DFT-r2SCAN gives the fcc Rh grain boundary (Σ21, symmetric tilt, plane (4-21), rotation axis [11-2]) a distance from the centre of the largest interstitial void to the nearest atomic nucleus of 2.19 Å. transition-state theory on r2SCAN+rVV10 predicts that the reaction Mo(NtBu)2(NMe2)2 → Mo(NtBu)2(NMe2)* + NMe2* (Mo(NtBu)2(NMe2)2 = bis(tert-butylimido)bis(dimethylamido)molybdenum) at a full inhibitor layer of pyridine (bound by pyridine → C5H4N* + ½ H2; 4.6 per nm²) on bare Mo(110) (1.54 nm² cell, gas at 10 Pa) (remark: not checked against measurements; from a constrained structure, not a true saddle; with estimated vibrations) has a k_B T² d ln k/dT for the reaction from the adsorbed state at 250 °C of 4.41 eV, a log10 of the prefactor of the reaction from the adsorbed state in s⁻¹ at 250 °C of 8.5, a log10 of the first-order rate constant for reaction of the adsorbed species, in s⁻¹, at 250 °C of -34.0 and a log10 of the reaction probability per surface collision at 250 °C of -47.2. DFT-HSE06 gives Zr migration by the vacancy mechanism in monoclinic HfO2 in P21/c (path: the lowest for long-range travel along one line, on Hf's site, paired with a vacancy of Hf, charge -4) (remark: not checked against measurements) a migration energy barrier of 3.24 eV. r2SCAN + a Boltzmann size-effect model gives YRh2Si2 in I4/mmm (J ∥ [1-10] on (111), single crystal, Fuchs-Sondheimer-type diffuse surfaces with p = 0) (remark: not checked against measurements; its bulk resistivity comes from a calculation that missed its lab check) a thin-film resistivity at 295 K and 5 nm thickness of 43.7 uOhm cm, a thin-film resistivity at 295 K and 10 nm thickness of 34.6 uOhm cm and a thin-film resistivity at 295 K and 20 nm thickness of 29.8 uOhm cm. r2SCAN-D4//ωB97X-D3(BJ) gives the gas-phase EI fragmentation NbF2 + e⁻ → [NbF]⁺ + F + 2e⁻ (remark: not checked against measurements) a thermodynamic energy threshold E_thr at 0 K of 13.98 eV. DFT-r2SCAN gives an O atom (bonded to 3 In and 1 Zn; 3.42 Å from the defect) at interstitial H (charge +1; as a hydroxyl; nearest metals Zn at 2.4 Å, Zn at 2.6 Å, In at 2.6 Å, In at 2.8 Å and In at 3.0 Å) in a-InZnO (In:Zn = 1:1) (remark: not checked against measurements; a learned potential made the glass; without the cell's charged background, about 0.2 eV higher per unit of positive charge; with the core hole its sign may differ) an initial-state O 1s core-level shift (CLS) from the mean O binding energy in the defect-free film of 0.17 eV and an initial-state oxygen 1s core-electron binding energy minus that of the same atom without the defect of 0.11 eV. RPBE on rescaled PBEsol geometries gives the step along [-12-10] (that of faces tilted towards (0001)) on the (10-11) surface of Ru in P63/mmc (unreconstructed, terrace ending in a close pair of planes, one layer high, from the vicinal (30-34) surface with terraces 15.6 Å wide, second lowest-energy edge termination in PBEsol, whose least coordinated atom is Ru with 7 neighbours) (remark: such dipoles came out smaller than the few measured ones) a step-edge dipole p_step per unit cell along the step (positive if the work function drops) of 0.186 D. DFT-HSE06 predicts that a N interstitial in aluminium nitride (AlN) (charge 0, spin 1/2, about Cs symmetry, nucleus: Al with 4 N at 1.84 to 1.88 Å, 2.56 Å from the atom with the most spin, mean of 2 alike) has a ²⁷Al quadrupolar coupling constant of 8.31 MHz, an asymmetry of the EFG tensor of 0.14, an integrated spin magnetization in the atom's Voronoi volume of 0.022 electrons, a s-orbital spin population in the atom's PAW sphere of 0.007 electrons, an atomic p spin population ρ_p (PAW sphere) of 0.014 electrons and a d-projected spin magnetization within the atom's PAW sphere of 0.008 electrons.